## V2CrMoPt8 (Fmmm)
MACE-MPA-0 (machine-learned potential) results
remark: not the ground state
cell volume per atom: 15 A^3/atom

## triclinic Mo3WO12 (P1, no. 1)
PET-OMat-S (machine-learned potential) results
cell volume per atom: 14 A^3/atom

## monoclinic NbOI2 (C2/m, no. 12)
r2SCAN+D3(BJ) results
cell volume per atom: 27 A^3/atom

## HgSnBiSb (I212121)
DFT (LDA) results
cell volume per atom: 35 A^3/atom